Relaxed structures from a DFT study of the aqueous cleavage of the Si-O bond of Si(OSiH3)F2-OSiH3 (a cluster model of SiO2) by F⁻; 2 further explicit waters

They can include metastable forms and fragments. Learned potentials proposed many of the starting structures.

The reactants' complex (3 F, 10 H, 4 O and 3 Si atoms, charge -1, singlet), relaxed in B3LYP-D4 in a continuum of water:
20
pbc="F F F"
F 0.4 1.808 0.904
Si -0.546 0.631 1.43
F -0.771 1.031 2.968
O 0.21 -0.773 1.45
Si 0.672 -2.134 0.621
O -1.986 0.677 0.748
Si -2.94 0.561 -0.603
F 2.403 0.799 -1.857
O 0.007 0.107 -1.388
O 3.409 1.085 0.475
H -0.431 -2.617 -0.236
H 0.965 -3.149 1.661
H 1.893 -1.875 -0.166
H -2.639 1.666 -1.537
H -2.756 -0.754 -1.252
H -4.335 0.684 -0.121
H -0.222 -0.571 -2.038
H 0.959 0.369 -1.601
H 3.016 0.975 -0.446
H 2.692 1.48 0.992

The products' complex (3 F, 10 H, 4 O and 3 Si atoms, charge -1, singlet), relaxed in B3LYP-D4 in a continuum of water:
20
pbc="F F F"
F 2.11 -1.326 -1.417
Si 0.466 -1.019 -1.739
F -1.162 -0.696 -2.153
O 0.019 -1.704 -0.295
Si -1.419 -1.875 0.491
O 0.246 2.26 1.766
Si 1.222 0.988 2.152
F 0.571 -2 -3.054
O -1.024 2.233 -0.59
O 0.767 0.627 -1.876
H -2.051 -0.56 0.76
H -2.362 -2.72 -0.283
H -1.133 -2.544 1.782
H 0.437 -0.233 2.469
H 2.166 0.666 1.052
H 1.984 1.394 3.357
H -1.846 1.723 -0.527
H -0.415 1.667 -1.126
H -0.258 2.241 0.904
H 1.68 0.878 -1.671

An intermediate (3 F, 10 H, 4 O and 3 Si atoms, charge -1, singlet), relaxed in B3LYP-D4 in a continuum of water:
20
pbc="F F F"
F -2.634 0.478 1.142
Si -1.113 0.218 0.588
F -0.677 -0.293 2.174
O -0.721 -1.278 -0.032
Si -0.264 -2.691 0.706
O 0.009 1.434 0.622
Si 1.191 1.893 1.675
F -1.637 0.736 -0.955
O 0.506 -1.159 -2.648
O 0.149 1.673 -2.803
H -1.296 -3.149 1.666
H 1.039 -2.548 1.394
H -0.13 -3.691 -0.379
H 2.152 0.79 1.92
H 0.618 2.344 2.966
H 1.908 3.027 1.044
H 0.502 -0.196 -2.832
H 0.03 -1.222 -1.797
H -0.5 1.484 -2.093
H 0.866 2.15 -2.358

An intermediate (3 F, 10 H, 4 O and 3 Si atoms, charge -1, singlet), relaxed in B3LYP-D4 in a continuum of water:
20
pbc="F F F"
F -2.608 -0.65 -0.551
Si -1.056 -0.149 -0.081
F -0.413 -0.956 -1.433
O -1.141 1.376 -0.844
Si -0.388 2.022 -2.133
O 0.557 0.005 0.566
Si 1.112 1.017 1.728
F -1.714 0.421 1.377
O 1.61 -2.499 0.581
O -1.034 -1.982 0.825
H -0.873 1.448 -3.418
H -0.669 3.481 -2.153
H 1.087 1.836 -2.079
H 0.644 2.413 1.534
H 0.729 0.579 3.096
H 2.597 1.008 1.649
H -0.141 -2.409 0.753
H 1.484 -1.529 0.451
H 1.885 -2.84 -0.284
H -1.668 -2.593 0.414

An intermediate (3 F, 10 H, 4 O and 3 Si atoms, charge -1, singlet), relaxed in B3LYP-D4 in a continuum of water:
20
pbc="F F F"
F 0.994 0.337 1.654
Si 1.017 0.307 -0.043
F 0.917 0.379 -1.75
O 0.445 -1.33 -0.054
Si 1.08 -2.782 -0.408
O -0.916 0.666 0.014
Si -2.065 -0.569 0.011
F 2.651 -0.127 -0.099
O -1.01 3.189 0.67
O 1.291 2.034 -0.001
H 2.077 -3.222 0.606
H -0.024 -3.777 -0.426
H 1.747 -2.807 -1.738
H -2.032 -1.328 -1.252
H -3.35 0.175 0.077
H -1.981 -1.439 1.2
H -0.046 2.981 0.524
H -1.104 3.335 1.624
H -1.168 1.603 0.279
H 1.477 2.375 -0.887

An intermediate (3 F, 10 H, 4 O and 3 Si atoms, charge -1, singlet), relaxed in B3LYP-D4 in a continuum of water:
20
pbc="F F F"
F -0.291 0.434 2.6
Si 0.204 0.012 1.037
F -0.455 -1.547 1.154
O 0.653 -0.407 -0.826
Si -0.332 0.036 -2.122
O -1.242 0.603 0.282
Si -2.465 1.571 0.736
F 0.969 1.527 0.811
O 2.711 -1.99 -0.591
O 1.739 -0.676 1.514
H -0.477 1.5 -2.21
H 0.441 -0.432 -3.302
H -1.631 -0.664 -2.119
H -1.995 2.853 1.326
H -3.359 0.915 1.73
H -3.275 1.886 -0.47
H 2.506 -1.674 0.331
H 1.429 -1.035 -0.953
H 2.475 -2.93 -0.604
H 2.393 0.019 1.676
